According to r2SCAN meta-GGA, the (010) surface plane of triclinic GaInB2As4 in P1 (9.2 Å film) has a valence band maximum below the vacuum level of 5.16 eV.
At the HSE06 hybrid DFT level, the (001) surface plane of orthorhombic BiF3 in Cmcm (10.9 Å film) shows a valence band maximum below the vacuum level of 9.33 eV.